| Crystal | Case | Functional | Remark | Segregation energy from the energetically most favorable site in bulk iridium (negative if exothermic) [eV] |
|---|---|---|---|---|
| H diffusion along the coincidence interface of Ir(111) with TiN(001) | 16:11 surface unit cells, twist angle 4.3°, in-plane strain in TiN of 3.6% and 0.3% | r²SCAN | this method missed its lab check; an idealized interface | -0.83 |